DFT results

r2SCAN gives crystalline AlAs (F-43m) containing 6.25 Cd_Al impurities per hundred Al sites (1.4×10²¹ cm⁻³) (neutral dopants in a periodic supercell, undoped r2SCAN lattice parameters) (remark: not checked against measurements) a SOC correction to EV − EF in a rigid-band model of the pristine host at equal hole density of 0.087 eV.
r2SCAN gives GaAlAs2 (P-4m2) with Be on 3.12% of the Al sites (3.4×10²⁰ cm⁻³) (ordered alloy, periodic array of neutral dopants, at the undoped r2SCAN lattice) (remark: not checked against measurements) a SOC correction to EV − EF in a rigid-band model of the pristine host at equal hole density of 0.074 eV.
r2SCAN gives BP (F-43m) with C on 1.56% of the P sites (6.7×10²⁰ cm⁻³) (periodic array of neutral dopants, at the undoped r2SCAN lattice) (remark: not checked against measurements) a SOC correction to EV − EF in a rigid-band model of the pristine host at equal hole density of 0.013 eV.
r2SCAN gives 3C-SiC (F-43m) with Se on 1.56% of the C sites (7.6×10²⁰ cm⁻³) (periodic array of neutral dopants, at the undoped r2SCAN lattice) (remark: not checked against measurements) a change in the Fermi level's height above the CBM on including SOC (rigid bands of the undoped host filled with as many electrons) of 0.000 eV.
r2SCAN gives Ge:Cd (Fd-3m, [Cd] = 3.4×10²⁰ cm⁻³, 0.781% of Ge sites) (periodic array of neutral dopants, at the undoped r2SCAN lattice, conduction band edge taken at L) (remark: not checked against measurements) a SOC correction to EV − EF in a rigid-band model of the pristine host at equal hole density of 0.091 eV.
r2SCAN gives H-doped MgZnO2 (Pmc2₁), 3.12% H_O, 1.3×10²¹ cm⁻³ (ordered alloy, periodic array of neutral dopants, site beside 2 Mg and 2 Zn, at the undoped r2SCAN lattice, site symmetry m) (remark: not checked against measurements; another form is close in energy, and other methods may prefer it) a change in the Fermi level's height above the CBM on including SOC (rigid bands of the undoped host filled with as many electrons) of 0.000 eV.
r2SCAN predicts that ZnTe (F-43m) with N on 1.56% of the Te sites (2.8×10²⁰ cm⁻³) (periodic array of neutral dopants, at the undoped r2SCAN+rVV10 lattice) (remark: not checked against measurements) has a SOC correction to EV − EF in a rigid-band model of the pristine host at equal hole density of 0.095 eV.
r2SCAN predicts that Cl-doped MgZnO2 (Pmc2₁), 6.25% Cl_O, 2.6×10²¹ cm⁻³ (ordered alloy, periodic array of neutral dopants, site beside 2 Mg and 2 Zn, at the undoped r2SCAN lattice, site symmetry m) (remark: not checked against measurements; another form is close in energy, and other methods may prefer it) has a change in the Fermi level's height above the CBM on including SOC (rigid bands of the undoped host filled with as many electrons) of -0.001 eV.
r2SCAN gives crystalline GaSb (F-43m) containing 6.25 Cd_Ga impurities per hundred Ga sites (1.1×10²¹ cm⁻³) (r2SCAN+rVV10-optimized lattice of the undoped material, ordered uncharged dopants) (remark: not checked against measurements) a SOC correction to EV − EF in a rigid-band model of the pristine host at equal hole density of 0.197 eV.
r2SCAN gives cubic BN (F-43m) with Si on 1.56% of the B sites (1.3×10²¹ cm⁻³) (periodic array of neutral dopants, at the undoped r2SCAN lattice) (remark: not checked against measurements) a change in the Fermi level's height above the CBM on including SOC (rigid bands of the undoped host filled with as many electrons) of 0.000 eV.